Simulation summary

| formula | space group | system | functional | result |
|---|---|---|---|---|
| Cu₄PtCo | P3̄m1 | - | r2SCAN | lattice parameter along the a axis 2.604 Å; c-axis lattice parameter 12.57 Å; D_calc 11.44 g/cm³; avg. NN distance r_NN 2.534 Å; shortest interatomic distance 2.516 Å |
| NiSn₂F₆ | P3̄ | two-dimensional crystal, 2-layer-thick film | rVV10 | electron affinity χ 4.84 eV |
| Al₃CoRh₂ | P4/mmm | (110)-oriented surface, thickness t = 8.3 Å | PBEsol | N(E) within ~0.2 eV of E_F 0.476 states/eV per atom; spin polarisation in the vicinity of the Fermi level -15.05 %; maximum spin magnetic moment on a single atom 0.356 μB |
| AgCaF₄ | C2/c | V_Ag× center, calculated in a cell of 24 atoms | MS0 | calculated largest E_g near the Fermi energy 4.162 eV; calculated gap between the highest occupied and lowest unoccupied levels 0.000 eV |